Calculated properties

| Formula | System | Functional | Remark | H dissociation energy to interstitial H 4.0 Å into a-SiO2, E_F at mid-gap of a-HfO2 [eV] |
|---|---|---|---|---|
| V_O + H near the interface of a-HfO2 on a-SiO2 | 5.5 angstroms inside the SiO2 (amorphous) from interface 1 | HSE06 | one site in one model; not checked against measurements | 0.19 |